Within PET-MAD-S 1.6 (machine-learned potential), a neutral sulfur-on-selenium antisite in NbWS2Se2 in P-6m2 (24-atom cell, from the pure elements) (remark: doubtful: it includes the strain energy of another functional's geometry) is found to have an energy of formation of -0.57 eV.